Simulation summary

1. Rh in Fm-3m, cleavage on the (311) plane, cut between atomic planes 1.15 Å apart: RPBE on rescaled r²SCAN geometries (remark: not checked against measurements; may be of another magnetic state) relaxed work of separation (both faces together, in the 1×1 cell) 4.36 J/m², rigid work of separation (both faces together, unrelaxed) 4.54 J/m², peak traction (in rigid separation, estimated at r2SCAN's peak opening) 28.5 GPa
2. indium(III) phosphide in #216, cleavage on the (100) plane, fracture surfaces ending in P and In layers respectively, originally 1.48 Å apart: r²SCAN+rVV10 on r²SCAN geometries (remark: not checked against measurements; the clean faces are a reconstruction, which may need heat to form; may depend on the slab's thickness) relaxed work of separation (both faces together, in the 1×1 cell) 3.24 J/m²
3. titanium diboride in #191, cleavage on the (10-11) plane, isotypic with AlB2, fracture between layers 1.36 Å apart, B exposed on both fracture faces: PBEsol on rescaled r²SCAN geometries (remark: not checked against measurements) relaxed work of separation (both faces together, in the 1×1 cell) 7.00 J/m², rigid work of separation (both faces together, unrelaxed) 7.48 J/m², peak traction (in rigid separation, estimated at r2SCAN's peak opening) 59.0 GPa
4. RuTi in Pm-3m, cleavage on the (100) plane, with a stepped cut in a cell of 3.07 × 6.13 Å: r²SCAN (remark: not checked against measurements; r2SCAN probably overstates the clean faces' magnetism) relaxed work of separation (both faces together, for the lowest structure found in r2SCAN) 6.03 J/m²
5. calcia in #225, cleavage on the (211) plane, separated between two adjacent mixed Ca–O layers, originally 0.98 Å apart: r²SCAN (remark: not checked against measurements) relaxed work of separation (both faces together, in the 1×1 cell) 4.05 J/m², rigid work of separation (both faces together, unrelaxed) 6.33 J/m², peak traction (in rigid separation) 30.6 GPa, opening at the peak traction 0.8 Å, rigid work of separation per broken bond 1.39 eV
6. CdSe in P63mc, cleavage on the (10-10) plane, wurtzite structure, cut between atomic planes 2.50 Å apart, with Cd and Se outermost on both sides: r²SCAN (remark: not checked against measurements) relaxed work of separation (both faces together, in the 1×1 cell) 0.656 J/m², rigid work of separation (both faces together, unrelaxed) 1.176 J/m², peak traction (in rigid separation) 8.24 GPa, opening at the peak traction 0.51 Å, rigid work of separation per broken bond 1.13 eV
7. Ru in P63/mmc, cleavage through a sheet of Ta on Ru sites in the (0001) plane, 15.79 Ta per nm² or 1 per primitive cell of the plane, neutral cell, cut between atomic planes 2.13 Å apart: r²SCAN+rVV10 on r²SCAN geometries (remark: not checked against measurements; may be of another magnetic state) relaxed work of separation (both faces together) 6.48 J/m²
8. titanium disilicide in #63, cleavage on the (001) plane, C49, lattice axes ordered a < c < b, fracture plane in a 1.78 Å gap between atomic planes, Ti and Si in the outer layer of each face: r²SCAN (remark: not checked against measurements) relaxed work of separation (both faces together, in the 1×1 cell) 3.28 J/m², rigid work of separation (both faces together, unrelaxed) 3.57 J/m², peak traction (in rigid separation) 35.4 GPa, opening at the peak traction 0.55 Å, rigid work of separation per broken bond 0.59 eV
9. cadmium(II) telluride in #216, cleavage on the (100) plane, cleaved with a step, in-plane cell dimensions 6.55 × 6.55 Å: r²SCAN (remark: not checked against measurements; the clean faces are a reconstruction, which may need heat to form; may depend on the slab's thickness) relaxed work of separation (both faces together, for the lowest structure found in r2SCAN) 0.707 J/m²
10. molybdenum in #229, cleavage through a sheet of Ca on Mo sites in the (100) plane, Ca areal density 2.52 nm⁻², i.e. 1 per 4 in-plane primitive cells, uncharged cell, interlayer spacing 1.58 Å at the cut: r²SCAN+rVV10 on r²SCAN geometries (remark: not checked against measurements; r2SCAN probably overstates the clean faces' magnetism) relaxed work of separation (both faces together) 5.59 J/m²